First-principles data

When TaNbBe4 (space group F-43m, cubic) is calculated with DFT (r2SCAN), the mass density is 7.43 g cm⁻³, the formation energy ΔEcp relative to the most competing phases is 32 meV per atom, the E_coh per atom is 5.15 eV atom⁻¹ and the density of states at the Fermi energy is 0.44 per eV per atom. When FePdF6 (space group P-1, triclinic) is calculated with r²SCAN+U, the mass density is 4.50 g cm⁻³ and the formation energy ΔEcp relative to the most competing phases is 22 meV per atom.